First-principles data

| Compound | System | Functional | Remark | Adsorption energy ΔE<sub>ads</sub> (exothermic negative) [eV] |
|---|---|---|---|---|
| CH<sub>3</sub>OH on Ru(10-15) with 0.6 p-cymene nm⁻² preadsorbed | 1.69 nm² cell, cymene: p-cymene | r2SCAN+rVV10//rev-vdW-DF2 | the same calculation in rev-vdW-DF2 missed its lab check on clean surfaces; the search may have missed a lower arrangement of the layer | -1.08 |
| MoH2(EtCp)2 adsorbed on Mo(110) precovered with 1.7 (EtCp) per nm² | 1.75 nm² of surface per periodic cell | rev-vdW-DF2 | this method missed its lab check on clean surfaces; an adsorbate's ring lies on the surface, and has nearly left its metal | -3.94 |
| CH<sub>3</sub>OH on the hfac-covered Rh(211) surface (1.7 hfac nm⁻²) | 1.78 nm² cell, hfac: hexafluoroacetylacetonate | rev-vdW-DF2 | this method missed its lab check on clean surfaces; the layer has a lower arrangement that the search missed; the search may have missed a lower arrangement of the layer | -1.21 |